Relaxed structures from a DFT study of the reaction NH3(g) + Cl* → NH2* + HCl(g) (exchange with a surface group; the molecule's H atom bonds to the surface group's Cl atom, and the rest of the molecule stays on the surface) at a surface Ga atom on otherwise clean GaN(11-20); a neighbouring N bears H

They can include metastable forms, forms that only their symmetry keeps from distorting, and reference structures, such as a clean host or a free molecule. Many lattices were held, and may come from another functional. Learned potentials proposed many of the starting structures, and made any amorphous part.

A slab (1 Cl, 40 Ga, 20 H and 41 N atoms), relaxed in r2SCAN+rVV10 with the first 32 atoms held:
102
Lattice="11.0051 0 0 0 10.3482 0 0 0 22.5" pbc="T T F"
H 3.844 2.071 6
H 9.347 2.071 6
H 1.658 4.658 6
H 7.161 4.658 6
H 3.844 7.245 6
H 9.347 7.245 6
H 1.658 9.832 6
H 7.161 9.832 6
H 1.394 2.281 6.458
H 6.897 2.281 6.458
H 4.109 4.868 6.458
H 9.611 4.868 6.458
H 1.394 7.455 6.458
H 6.897 7.455 6.458
H 4.109 10.042 6.458
H 9.611 10.042 6.458
Ga 0.917 0 7.284
Ga 6.42 0 7.284
N 0.917 1.949 7.284
N 6.42 1.949 7.284
Ga 4.585 2.587 7.284
Ga 10.088 2.587 7.284
N 4.585 4.536 7.284
N 10.088 4.536 7.284
Ga 0.917 5.174 7.284
Ga 6.42 5.174 7.284
N 0.917 7.123 7.284
N 6.42 7.123 7.284
Ga 4.585 7.761 7.284
Ga 10.088 7.761 7.284
N 4.585 9.71 7.284
N 10.088 9.71 7.284
Ga 3.646 0.026 8.87
Ga 9.152 0.023 8.876
N 3.686 1.975 8.893
N 9.19 1.972 8.893
Ga 1.851 2.616 8.873
Ga 7.359 2.619 8.872
N 1.815 4.562 8.897
N 7.308 4.566 8.908
Ga 3.649 5.203 8.872
Ga 9.145 5.206 8.875
N 3.686 7.147 8.895
N 9.196 7.151 8.9
Ga 1.848 7.788 8.879
Ga 7.363 7.783 8.875
N 1.816 9.736 8.893
N 7.317 9.732 8.891
Ga 0.901 0.028 10.463
Ga 6.417 0.029 10.463
N 0.934 1.983 10.462
N 6.443 1.983 10.465
Ga 4.605 2.61 10.454
Ga 10.095 2.614 10.468
N 4.572 4.562 10.477
N 10.06 4.565 10.468
Ga 0.891 5.212 10.461
Ga 6.415 5.207 10.507
N 0.935 7.159 10.469
N 6.43 7.154 10.461
Ga 4.597 7.799 10.46
Ga 10.093 7.79 10.5
N 4.57 9.749 10.461
N 10.07 9.744 10.463
Ga 3.635 5.229 12.043
Ga 3.646 0.016 12.102
Ga 9.173 0.008 12.123
N 3.661 1.976 12.069
N 9.179 1.967 12.083
Ga 1.834 2.614 12.105
Ga 7.368 2.616 12.108
N 1.832 4.563 12.075
N 7.3 4.559 12.126
Ga 9.138 5.203 12.108
N 9.179 7.146 12.088
N 3.663 7.155 12.077
Ga 1.819 7.796 12.131
Ga 7.356 7.762 12.098
N 1.83 9.741 12.074
N 7.347 9.716 12.065
Ga 6.251 0.115 13.435
Ga 4.77 2.652 13.443
Ga 0.724 5.354 13.438
Ga 4.786 7.911 13.435
Ga 0.72 0.149 13.453
Ga 10.269 2.739 13.467
N 6.436 1.929 13.643
N 4.579 4.539 13.625
N 0.946 1.969 13.674
N 10.07 4.555 13.667
Ga 6.436 5.265 13.732
N 6.446 7.146 13.679
N 0.923 7.155 13.673
Ga 10.163 7.861 13.656
N 4.564 9.723 13.662
N 10.068 9.733 13.681
H 4.104 4.801 14.49
H 8.07 7.282 14.964
H 9.2 6.121 15.25
N 9.072 7.136 15.181
Cl 7.109 4.537 15.698
H 9.28 7.558 16.08

A slab (1 Cl, 40 Ga, 20 H and 41 N atoms), relaxed in r2SCAN+rVV10 with the first 32 atoms held:
102
Lattice="11.0051 0 0 0 10.3482 0 0 0 22.5" pbc="T T F"
H 3.844 2.071 6
H 9.347 2.071 6
H 1.658 4.658 6
H 7.161 4.658 6
H 3.844 7.245 6
H 9.347 7.245 6
H 1.658 9.832 6
H 7.161 9.832 6
H 1.394 2.281 6.458
H 6.897 2.281 6.458
H 4.109 4.868 6.458
H 9.611 4.868 6.458
H 1.394 7.455 6.458
H 6.897 7.455 6.458
H 4.109 10.042 6.458
H 9.611 10.042 6.458
Ga 0.917 0 7.284
Ga 6.42 0 7.284
N 0.917 1.949 7.284
N 6.42 1.949 7.284
Ga 4.585 2.587 7.284
Ga 10.088 2.587 7.284
N 4.585 4.536 7.284
N 10.088 4.536 7.284
Ga 0.917 5.174 7.284
Ga 6.42 5.174 7.284
N 0.917 7.123 7.284
N 6.42 7.123 7.284
Ga 4.585 7.761 7.284
Ga 10.088 7.761 7.284
N 4.585 9.71 7.284
N 10.088 9.71 7.284
Ga 3.65 0.023 8.874
Ga 9.148 0.026 8.873
N 3.687 1.973 8.893
N 9.19 1.973 8.894
Ga 1.855 2.615 8.872
Ga 7.356 2.619 8.875
N 1.818 4.562 8.895
N 7.305 4.565 8.91
Ga 3.655 5.207 8.875
Ga 9.139 5.2 8.872
N 9.188 7.147 8.892
N 3.691 7.151 8.901
Ga 1.857 7.786 8.875
Ga 7.352 7.785 8.877
N 1.815 9.734 8.894
N 7.318 9.733 8.89
Ga 0.902 0.03 10.46
Ga 6.415 0.028 10.464
N 0.933 1.984 10.462
N 6.446 1.983 10.466
Ga 4.608 2.61 10.454
Ga 10.095 2.615 10.466
N 4.575 4.562 10.475
N 10.056 4.566 10.466
Ga 0.889 5.204 10.454
Ga 6.417 5.21 10.516
N 0.921 7.154 10.464
N 6.438 7.154 10.46
Ga 4.604 7.794 10.489
Ga 10.083 7.791 10.469
N 4.571 9.747 10.46
N 10.069 9.743 10.464
Ga 3.65 5.238 12.044
Ga 3.663 0.009 12.108
Ga 9.152 0.015 12.111
N 3.664 1.974 12.065
N 9.181 1.964 12.084
Ga 1.846 2.614 12.099
Ga 7.364 2.616 12.117
N 1.839 4.564 12.069
N 7.299 4.559 12.136
Ga 9.125 5.193 12.11
N 9.168 7.141 12.087
N 3.662 7.158 12.078
Ga 1.849 7.79 12.086
Ga 7.312 7.766 12.132
N 1.829 9.736 12.073
N 7.344 9.717 12.062
Ga 6.231 0.096 13.433
Ga 0.738 0.163 13.447
Ga 4.788 2.643 13.44
Ga 0.715 5.325 13.416
Ga 10.265 2.74 13.464
Ga 10.261 7.906 13.461
N 6.449 1.913 13.645
N 4.588 4.528 13.618
N 6.396 7.157 13.649
Ga 4.678 7.861 13.616
N 0.945 1.976 13.674
N 10.07 4.553 13.652
N 0.955 7.138 13.69
N 4.547 9.738 13.671
N 10.081 9.721 13.67
Ga 6.457 5.3 13.762
H 4.109 4.759 14.487
H 2.519 7.296 14.927
N 3.497 7.433 15.252
Cl 7.062 4.576 15.738
H 3.527 8.297 15.79
H 3.779 6.677 15.87

A slab (1 Cl, 40 Ga, 20 H and 41 N atoms), relaxed in r2SCAN+rVV10 with the first 32 atoms held:
102
Lattice="11.0051 0 0 0 10.3482 0 0 0 22.5" pbc="T T F"
H 3.844 2.071 6
H 9.347 2.071 6
H 1.658 4.658 6
H 7.161 4.658 6
H 3.844 7.245 6
H 9.347 7.245 6
H 1.658 9.832 6
H 7.161 9.832 6
H 1.394 2.281 6.458
H 6.897 2.281 6.458
H 4.109 4.868 6.458
H 9.611 4.868 6.458
H 1.394 7.455 6.458
H 6.897 7.455 6.458
H 4.109 10.042 6.458
H 9.611 10.042 6.458
Ga 0.917 0 7.284
Ga 6.42 0 7.284
N 0.917 1.949 7.284
N 6.42 1.949 7.284
Ga 4.585 2.587 7.284
Ga 10.088 2.587 7.284
N 4.585 4.536 7.284
N 10.088 4.536 7.284
Ga 0.917 5.174 7.284
Ga 6.42 5.174 7.284
N 0.917 7.123 7.284
N 6.42 7.123 7.284
Ga 4.585 7.761 7.284
Ga 10.088 7.761 7.284
N 4.585 9.71 7.284
N 10.088 9.71 7.284
Ga 3.646 0.026 8.87
Ga 9.152 0.023 8.876
N 3.686 1.975 8.893
N 9.19 1.972 8.893
Ga 1.851 2.616 8.873
Ga 7.359 2.619 8.872
N 1.815 4.563 8.897
N 7.308 4.566 8.908
Ga 3.649 5.203 8.872
Ga 9.145 5.206 8.875
N 3.686 7.147 8.895
N 9.196 7.151 8.899
Ga 1.848 7.788 8.879
Ga 7.363 7.783 8.875
N 1.816 9.736 8.893
N 7.317 9.732 8.891
Ga 0.901 0.028 10.463
Ga 6.417 0.029 10.463
N 0.933 1.983 10.462
N 6.443 1.983 10.465
Ga 4.605 2.61 10.454
Ga 10.095 2.614 10.468
N 4.572 4.562 10.477
N 10.06 4.565 10.468
Ga 0.891 5.212 10.461
Ga 6.415 5.207 10.506
N 0.935 7.159 10.469
N 6.43 7.154 10.461
Ga 4.597 7.799 10.46
Ga 10.093 7.79 10.5
N 4.57 9.749 10.461
N 10.07 9.743 10.463
Ga 3.634 5.23 12.043
Ga 3.646 0.016 12.102
Ga 9.173 0.008 12.122
N 3.661 1.976 12.069
N 9.179 1.967 12.083
Ga 1.834 2.614 12.105
Ga 7.368 2.616 12.108
N 1.832 4.563 12.074
N 7.3 4.559 12.125
Ga 9.138 5.203 12.108
N 9.178 7.146 12.088
N 3.663 7.155 12.077
Ga 1.819 7.796 12.131
Ga 7.356 7.762 12.097
N 1.83 9.741 12.074
N 7.347 9.716 12.065
Ga 6.251 0.114 13.434
Ga 4.77 2.651 13.444
Ga 0.724 5.354 13.437
Ga 4.786 7.911 13.435
Ga 0.72 0.149 13.453
Ga 10.269 2.739 13.468
N 6.436 1.928 13.642
N 4.58 4.538 13.625
N 0.945 1.969 13.673
N 10.07 4.555 13.667
Ga 6.436 5.265 13.731
N 6.446 7.145 13.679
N 0.922 7.155 13.672
Ga 10.163 7.861 13.655
N 4.564 9.723 13.662
N 10.068 9.733 13.68
H 4.103 4.8 14.489
H 8.066 7.283 14.958
N 9.068 7.139 15.18
H 9.198 6.125 15.254
Cl 7.11 4.536 15.698
H 9.271 7.567 16.078

A slab (1 Cl, 40 Ga, 20 H and 41 N atoms), relaxed in r2SCAN+rVV10 with the first 32 atoms held:
102
Lattice="11.0051 0 0 0 10.3482 0 0 0 22.5" pbc="T T F"
H 3.844 2.071 6
H 9.347 2.071 6
H 1.658 4.658 6
H 7.161 4.658 6
H 3.844 7.245 6
H 9.347 7.245 6
H 1.658 9.832 6
H 7.161 9.832 6
H 1.394 2.281 6.458
H 6.897 2.281 6.458
H 4.109 4.868 6.458
H 9.611 4.868 6.458
H 1.394 7.455 6.458
H 6.897 7.455 6.458
H 4.109 10.042 6.458
H 9.611 10.042 6.458
Ga 0.917 0 7.284
Ga 6.42 0 7.284
N 0.917 1.949 7.284
N 6.42 1.949 7.284
Ga 4.585 2.587 7.284
Ga 10.088 2.587 7.284
N 4.585 4.536 7.284
N 10.088 4.536 7.284
Ga 0.917 5.174 7.284
Ga 6.42 5.174 7.284
N 0.917 7.123 7.284
N 6.42 7.123 7.284
Ga 4.585 7.761 7.284
Ga 10.088 7.761 7.284
N 4.585 9.71 7.284
N 10.088 9.71 7.284
Ga 3.646 0.026 8.87
Ga 9.152 0.023 8.876
N 3.686 1.975 8.893
N 9.19 1.972 8.894
Ga 1.851 2.616 8.873
Ga 7.36 2.619 8.873
N 1.816 4.562 8.897
N 7.308 4.565 8.908
Ga 3.649 5.202 8.872
Ga 9.145 5.206 8.875
N 3.685 7.147 8.895
N 9.196 7.151 8.899
Ga 1.848 7.788 8.878
Ga 7.363 7.783 8.874
N 1.816 9.736 8.893
N 7.317 9.732 8.891
Ga 0.901 0.028 10.463
Ga 6.417 0.029 10.464
N 0.934 1.983 10.462
N 6.444 1.983 10.466
Ga 4.606 2.61 10.454
Ga 10.096 2.614 10.468
N 4.573 4.562 10.476
N 10.06 4.565 10.467
Ga 0.891 5.211 10.462
Ga 6.416 5.207 10.507
N 0.935 7.158 10.469
N 6.43 7.154 10.46
Ga 4.597 7.799 10.459
Ga 10.093 7.789 10.499
N 4.571 9.749 10.462
N 10.071 9.743 10.463
Ga 3.637 5.229 12.043
Ga 3.646 0.016 12.102
Ga 9.174 0.009 12.122
N 3.662 1.976 12.069
N 9.18 1.967 12.084
Ga 1.835 2.615 12.106
Ga 7.369 2.615 12.109
N 1.834 4.563 12.075
N 7.301 4.559 12.126
Ga 9.14 5.203 12.109
N 9.177 7.145 12.086
N 3.663 7.155 12.077
Ga 1.819 7.796 12.13
Ga 7.355 7.763 12.095
N 1.831 9.741 12.074
N 7.347 9.716 12.066
Ga 6.252 0.114 13.437
Ga 4.772 2.651 13.443
Ga 0.726 5.354 13.44
Ga 4.785 7.912 13.436
Ga 0.721 0.149 13.453
Ga 10.27 2.739 13.468
N 6.437 1.928 13.644
N 4.582 4.538 13.625
N 0.947 1.969 13.674
N 10.072 4.555 13.666
Ga 6.439 5.265 13.731
N 6.445 7.147 13.678
N 0.921 7.155 13.673
Ga 10.162 7.861 13.651
N 4.564 9.724 13.664
N 10.069 9.733 13.68
H 4.106 4.801 14.489
H 8.052 7.301 14.936
N 9.052 7.164 15.177
H 9.178 6.154 15.287
Cl 7.116 4.547 15.701
H 9.241 7.622 16.064

A slab (40 Ga, 19 H and 41 N atoms), relaxed in r2SCAN+rVV10 with the first 32 atoms held:
100
Lattice="11.0051 0 0 0 10.3482 0 0 0 22.5" pbc="T T F"
H 3.844 2.071 6
H 9.347 2.071 6
H 1.658 4.658 6
H 7.161 4.658 6
H 3.844 7.245 6
H 9.347 7.245 6
H 1.658 9.832 6
H 7.161 9.832 6
H 1.394 2.281 6.458
H 6.897 2.281 6.458
H 4.109 4.868 6.458
H 9.611 4.868 6.458
H 1.394 7.455 6.458
H 6.897 7.455 6.458
H 4.109 10.042 6.458
H 9.611 10.042 6.458
Ga 0.917 0 7.284
Ga 6.42 0 7.284
N 0.917 1.949 7.284
N 6.42 1.949 7.284
Ga 4.585 2.587 7.284
Ga 10.088 2.587 7.284
N 4.585 4.536 7.284
N 10.088 4.536 7.284
Ga 0.917 5.174 7.284
Ga 6.42 5.174 7.284
N 0.917 7.123 7.284
N 6.42 7.123 7.284
Ga 4.585 7.761 7.284
Ga 10.088 7.761 7.284
N 4.585 9.71 7.284
N 10.088 9.71 7.284
Ga 3.649 0.021 8.877
Ga 9.15 0.025 8.874
N 3.687 1.973 8.894
N 9.19 1.974 8.894
Ga 1.854 2.614 8.874
Ga 7.357 2.613 8.874
N 1.815 4.562 8.899
N 7.315 4.559 8.895
Ga 3.649 5.211 8.873
Ga 9.148 5.204 8.872
N 9.187 7.149 8.892
N 3.696 7.153 8.904
Ga 1.86 7.785 8.878
Ga 7.352 7.79 8.877
N 1.814 9.734 8.894
N 7.317 9.737 8.893
Ga 0.909 0.027 10.468
Ga 6.406 0.027 10.465
N 0.935 1.983 10.466
N 6.437 1.982 10.466
Ga 4.598 2.607 10.463
Ga 10.098 2.616 10.465
N 4.57 4.561 10.475
N 10.063 4.568 10.466
Ga 0.897 5.208 10.467
Ga 6.407 5.216 10.458
N 0.928 7.156 10.466
N 6.434 7.158 10.464
Ga 4.593 7.798 10.512
Ga 10.092 7.792 10.468
N 4.567 9.749 10.465
N 10.072 9.745 10.464
Ga 3.629 5.248 12.046
Ga 9.155 0.025 12.106
N 3.665 1.966 12.08
N 9.174 1.973 12.079
Ga 1.844 2.607 12.11
Ga 7.351 2.597 12.111
N 7.317 4.546 12.075
N 1.83 4.557 12.092
Ga 9.144 5.203 12.105
N 9.152 7.148 12.073
N 3.677 7.162 12.093
Ga 1.858 7.782 12.112
Ga 7.315 7.798 12.126
N 1.831 9.733 12.081
N 7.34 9.74 12.069
Ga 3.671 10.334 12.133
Ga 6.315 5.389 13.449
Ga 10.243 7.921 13.45
Ga 6.227 0.104 13.456
Ga 0.739 0.15 13.46
Ga 4.76 2.639 13.468
Ga 10.266 2.737 13.46
Ga 0.716 5.334 13.457
N 4.607 4.522 13.642
N 6.447 1.941 13.675
N 0.937 1.967 13.676
N 10.053 4.55 13.666
N 0.909 7.146 13.665
N 6.409 7.179 13.667
N 4.562 9.719 13.689
N 10.064 9.735 13.67
Ga 4.59 7.818 13.791
H 4.14 5.033 14.429
N 3.685 6.81 15.132
H 2.698 7.066 15.148
H 4.05 6.987 16.064
